Calculated properties

crystal & symmetry & system & functional & remark & result \\
\hline
SiO2(101) (α-cristobalite, 4.9 single silanols/nm²) & - & loss peak (mostly the O-H stretch of hydrogen-bonded OH bonded to Ge; the higher in wavenumber of 2 such) in the infrared difference spectrum (after less before, reacting groups only, field normal to the surface, 20 cm-1 line width) of the step Ge-O-H* + HfCl4 → Ge-O-HfCl3* + HCl (earlier: GeCl4 binds at O-H and loses Cl as HCl, then H2O replaces the grafted group's Cl with OH, releasing HCl (three times)), computational cell 1.6 nm² in area & r²SCAN+rVV10 & such values missed their lab check in r2SCAN+rVV10; the product may have lower forms & harmonic vibrational frequency 3520 cm⁻¹ \\
SiO2 on 4H-SiC(11-20) & - & C atom (bonded to 3 Si at 1.77 to 1.78 Å; 2.0 Å from the defect's centre; 5.3 Å into the 4H-SiC from the interface) at a Si vacancy (charge -3; spin moment 1 μB; 5.3 Å into the 4H-SiC from the interface) in a stack & r²SCAN ΔSCF on HSE06 geometries & atoms' shifts narrowly missed their lab check; one small model of the interface; the mean of any spin-split line & defect-induced shift in the C 1s binding energy of the same atom -3.03 eV \\
reaction HCN* → CN* + H* on Ir(111) precovered with 6.8 CN per nm² & - & slab area 1.03 × 10⁻¹⁴ cm² per cell & harmonic transition-state theory on optB88-vdW//rev-vdW-DF2 & the same calculation in rev-vdW-DF2 missed its lab check on clean surfaces' barriers; the barrier may be too high, as the path starts above the reactants' lowest state; the layer rearranges into a higher form than its reference, and a lower one may exist; the search may have missed a lower arrangement of the layer & log₁₀ of the forward rate constant kf (s⁻¹) at 200 °C -5.5; log₁₀ of the forward rate constant kf (s⁻¹) at 300 °C -2.2; log₁₀ of the forward rate constant kf (s⁻¹) at 400 °C 0.1; log10(sr) at 300 °C, with sr the reactive sticking coefficient without blocking by the layer -5.8 \\
gas-phase reaction BCl3 + PH3 → BCl2PH2 + HCl & - & - & transition-state theory with Eckart tunneling on ωB97M-V//ωB97X-D3(BJ) & this method missed its lab check on rates & base-10 logarithm of the high-pressure-limit probability of reaction per collision at 100 °C -22.8; base-10 logarithm of the high-pressure-limit probability of reaction per collision at 200 °C -18.8; base-10 logarithm of the high-pressure-limit probability of reaction per collision at 300 °C -16.1; base-10 logarithm of the high-pressure-limit probability of reaction per collision at 400 °C -14.1 \\
Ru (ruthenium) & P63/mmc & randomly distributed substitutional Mg on Ru sites, 6.2 defects per 100 lattice sites & PBEsol & - & closest Mg···Mg contact 2.69 Å; d_min(Mg–Ru) 2.64 Å; closest Ru···Ru contact 2.53 Å \\
fluorine-terminated m-HfO2(001) with a bridging F density of 7.6 nm⁻² & - & O atom (bonded to Ru, and to Hf of the surface) of intact adsorbed RuO4, adsorbed at an areal density of 0.95/nm² & r²SCAN ΔSCF on r²SCAN+rVV10 geometries & its lab check passed, but had no case like this; one of several forms of this termination; the surface is metastable, as it has a lower form; less sure, as electrons probably drifted into a level that the hole pulls down & O 1s core-level binding energy (CLBE, from the surface's pre-adsorption vacuum level, aligned to one measured peak) 538.30 eV; XPS chemical shift of O 1s from the substrate component 1.86 eV; relaxation contribution to the O 1s chemical shift with respect to the substrate peak -0.47 eV \\
H diffusion into the Al-terminated NiAl(100) surface & - & most weakly bound atom of a 10.6 atoms/nm² H adlayer (7 per cell), the rest remaining adsorbed, from its most stable subsurface site within 2.15 Å of the surface to its most stable site at a depth of 2.15–4.3 Å & rev-vdW-DF2 & not checked against measurements & Ea (overall, without ZPE) 0.80 eV; zero-point vibrational energy (ZPVE) correction to the barrier height -0.03 eV; rate prefactor ν at 300 °C 1e+13 s⁻¹ \\
NbN (niobium nitride) & P-6m2 & Mn replacing N & r²SCAN & - & Mn Bader charge -0.59 e; local magnetic moment on Mn 0 Bohr magnetons; V_rel 10.0 Å³; closest Mn-N contact 2.10 Å; closest Mn-Nb contact 2.24 Å \\
an adatom of Pd on free-standing monolayer 1T-ZrSe2 & - & - & r²SCAN+rVV10 & not checked against measurements & binding energy of the free neutral atom to the sheet (positive if bound) 3.90 eV \\
4H-silicon carbide & - & F-P pair (F_C–P_C), 4H polytype, charge +1, spin 1/2, on the quasi-cubic site of C and the quasi-cubic site of C, about C1 symmetry, nucleus: F with 1 Si at 1.63 Å, part of the defect, 2.23 Å from the atom with the most spin & PBEsol on HSE06 geometries & in a test radical the isotropic part was over 25% off the all-electron value & isotropic ¹⁹F hyperfine coupling constant 432 MHz; anisotropic ¹⁹F hyperfine constant b (A∥ = a + 2b) 42.2 MHz \\
zinc-blende boron arsenide & - & antisite As on the B sublattice, N↑ − N↓ equivalent to 1 μB at q = +1 and 0 μB at q = 0 & HISS & such values missed their lab check & vertical emission energy for recombination of a conduction band electron with the defect in charge state +1 0.48 eV; optical ionization energy (vertical) for electron detrapping from charge 0 0.60 eV; vertical photoluminescence energy for hole capture at charge 0 1.55 eV; E_opt (vertical), hole photoionization to the valence band from charge +1 1.67 eV \\
ZnTe (zinc telluride) & - & Cl-P pair (Cl_Te–P_Te), charge 0, Cs symmetry, local vibrational mode: the 4th highest of 9, mostly of atoms other than the defect's P and Cl & r²SCAN & may lie within the host's longitudinal optical band & fractional contribution to the mode kinetic energy from a Zn neighbour 2.28 Å away from the P of the defect 0.21; greater of the fractional contributions to the mode kinetic energy from the 2 Zn neighbours 2.33 Å away from the P of the defect 0.21; fraction of the mode's kinetic energy on a Zn atom 2.33 Å from the defect's P atom (smaller fraction of 2 such atoms) 0.21; fractional contribution to the mode kinetic energy from a Zn neighbour 2.34 Å away from the P of the defect 0.16 \\
Si (silicon) & - & B-Te pair (B_Si–Te_Si), N↑ − N↓ equivalent to 0 μB at q = +1 and 1 μB at q = 0 & HSE06 & depends on the cell's size & (+/0) thermodynamic transition level above the valence band edge 1.04 eV; donor ionization energy (+/0) 0.09 eV \\
gaseous IrCp(CO)(OH2) & - & name: aqua(carbonyl)(cyclopentadienyl)iridium & binary-encounter-Bethe (BEB) theory on G0W0 levels//ωB97X-D3(BJ) & not checked against measurements & peak total electron-impact ionisation cross-section 26.8 Å²; incident electron energy at maximum ionization cross section 72 eV \\
GaAl3P4 & P-43m & Pd replacing Al, alloy with ordered site occupancies & HSE06 & less sure for a partly filled d or f shell & (+/0) thermodynamic transition level above the valence band edge 0.46 eV; donor ionization energy (+/0) 1.84 eV; acceptor ionization energy (0/-) 1.06 eV; (0/-) thermodynamic transition level below the conduction band edge 1.24 eV; (-/2-) thermodynamic transition level above the valence band edge 1.84 eV; (-/2-) thermodynamic transition level below the conduction band edge 0.46 eV \\
alpha-Al2O3 & R-3c & Ga on Al's site next to Mg on Al's site, charge +1, spin 1, about C1 symmetry, nucleus: O with 4 Al at 1.87 to 2.01 Å, 2.5 Å from the atom with the most spin & DD-PBE0 on HSE06 geometries & - & isotropic part of the ¹⁷O hyperfine tensor -8.22 MHz; uniaxial hyperfine constant b of the oxygen-17 nucleus (A∥ = a + 2b) -9.01 MHz; ¹⁷O quadrupole coupling constant -1.06 MHz; integrated spin magnetization in the atom's Voronoi volume 0.100 electrons \\
NbAl3 & I4/mmm & Sb on Nb's site, rich limits set by the pure elements or spontaneous vacancies, ignoring other compounds & PBEsol on r²SCAN geometries & not checked against measurements & solution energy of Sb under Nb-rich conditions, relative to bulk Sb 4.83 eV; solution energy of Sb under Al-rich conditions, relative to bulk Sb 3.13 eV \\
HfCp2(NH)Cl2 adsorbed on Hf/N-terminated HfN(100) & - & - & rev-vdW-DF2 & - & longest hafnium-chlorine bond length in the adsorbate 2.63 Å; length of the Hf–N bond in the adsorbed state 1.96 Å \\
Ta(CH3)3Cl2···F pre-reaction complex for gas-phase abstraction leading to Ta(CH2)(CH3)2Cl2 + HF & - & S = 1/2 & r²SCAN-D4//ωB97X-D3(BJ) & not checked against measurements & H(298 K) − ΣH(free reactants, 298 K) -329.7 kJ mol⁻¹ \\
SiHI3 adsorbed on Co/Si-terminated CoSi2(110) & - & - & detailed balance with unit sticking on r²SCAN+rVV10//rev-vdW-DF2 & the same calculation in rev-vdW-DF2 missed its lab check on binding energies; some starts fell apart, so it may be short-lived & log10 of the rate constant for desorption in s⁻¹ at 200 °C 5.2; log10 of the rate constant for desorption in s⁻¹ at 300 °C 7.2; log10 of the rate constant for desorption in s⁻¹ at 400 °C 8.7 \\
Ge-Ge bond oxidation by aqueous H2O2 in wet etching of germanium (modeled as a GeH(GeH3)(OH)-GeH3 cluster) & - & concerted oxidation pathway, an alternative to the lowest one located, 3 additional explicit waters, etchant concentration 1 mol/L & LC-ωPBE-D3(BJ)/SMD//B3LYP-D4 & this method missed its lab check; ωB97M-V's barriers for Ge and SiGe are far above those from measured etch rates & largest free energy barrier at 25 °C measured from the reactants or any preceding minimum 172.2 kJ mol⁻¹ \\
elementary step BH2* + * → BH* + H* on Rh(100) & - & - & optB88-vdW//rev-vdW-DF2 & not checked against measurements & reaction energy with each species adsorbed separately -0.26 eV \\
C2H5* dissociation to C2H4* + H* over Si-terminated HfSi(210) (lattice constants b < c < a) & - & - & rev-vdW-DF2 & - & r(C···H) of the scissile bond in the transition structure 1.60 Å; magnitude of the imaginary frequency at the transition state in the rigid-slab approximation 681 cm⁻¹; net charge on the adsorbate at the saddle point (Bader partitioning) -0.51 e; ZPVE correction to the forward barrier height -0.15 eV \\
Ge (germanium) & - & S-Sn pair (S_Ge–Sn_Ge), at the measured lattice, charge +2, atom: Ge with 3 Ge at 2.45 to 2.46 Å and 1 S at 2.50 Å, 2.5 Å from the defect & HSE06 ΔSCF on r²SCAN geometries & such values missed their lab check; one k-point can split like atoms by about 0.3 eV & ΔEB(Ge 2p) relative to the perfect crystal 1.12 eV \\